DFT results

a-In-Zn-O (cation ratio In:Zn = 1:1), O atom (neighbours Zn at 1.93 Å (which has 4 O), Zn at 1.96 Å (2 O), Zn at 1.97 Å (5 O), In at 2.12 Å (5 O); 3.06 Å from the defect) at an O vacancy (charge 0; the missing O was bonded to 1 In and 3 Zn; nearest metals Zn at 1.4 Å, Zn at 1.8 Å, Zn at 1.9 Å, In at 2.3 Å and Zn at 3.0 Å), 1 eV broadening, energy scale calibrated to ZnO's measured peak
functional: r2SCAN with a full core hole
remark: not checked against measurements; a learned potential made the glass
σ$_{peak}$ (O K-edge absorption, 1st of 3 peaks): 0.82 Mb
σ$_{peak}$ (O K-edge, 2nd of 3 peaks): 1.02 Mb
σ$_{peak}$ (O K-edge XAS, peak 3 of 3): 0.40 Mb